HgPb3Se3Te (space group R3m)
functional: WC
calculated bandgap: 0.54 eV

Al2CoY (space group Cmcm, orthorhombic), ε_[100] = +1.5%, uniaxial
functional: r2SCAN
remark: without LO-TO splitting
highest Γ-point phonon frequency: 358 cm^-1

NaLa2TaO6 (space group P21/c), -0.8% biaxial strain in the (010) plane
functional: r2SCAN
E(ε) − E(0): 0.995 meV per atom
average in-plane stress (tensile positive): -1.446 GPa

Al3CuAs2Se2 (space group P-4m2, tetragonal)
functional: PBEsol+U
calculated smallest direct gap: 1.242 eV

HgCdS2 (space group R3m, rhombohedral), at 6 GPa
functional: HSE06
remark: without LO-TO splitting
highest Γ-point phonon frequency: 330 cm^-1

YSi2 (space group P6/mmm), +0.8% uniaxial strain along [0001]
functional: PBEsol
remark: without LO-TO splitting
highest Γ-point phonon frequency: 419 cm^-1

KLu2FeO6 (space group R-3)
functional: PBEsol
hole effective mass (harmonic mean over directions): 2.452 mₑ
G_VRH: 45.83 GPa
Young's modulus (Voigt–Reuss–Hill average): 115.9 GPa
single-crystal elastic constant C11: 184.3 GPa
single-crystal elastic constant C12: 69.75 GPa
single-crystal elastic constant C13: 23.15 GPa

dehydroxylated pyrophyllite (Al2Si4O11) (space group P-1, triclinic), (001) plane strained biaxially by +2.25%
functional: GW (G0W0 from PBEsol)
calculated smallest direct gap: 7.073 eV

Hg3Zn2Te5 (space group I-4m2), -2.4% uniaxial strain along [001]
functional: r2SCAN
remark: without LO-TO splitting
highest Γ-point phonon frequency: 177 cm^-1

Tl3TeBr (space group C2/m, monoclinic)
functional: r2SCAN+SOC
remark: doubtful: it includes the strain energy of another functional's geometry
formation enthalpy: -0.52 eV per atom

LiCu2BiS4 (space group I-42m), -0.75% biaxial strain in the (001) plane
functional: PBEsol
density of states within about 0.2 eV of the Fermi energy: 0.464 states/eV per atom
E(ε) − E(0): 0.396 meV per atom
average in-plane stress (tensile positive): -0.372 GPa

Cu2Co2PtMn (space group P4/mmm)
functional: PBEsol
cell volume per atom: 12.0 Å^3/atom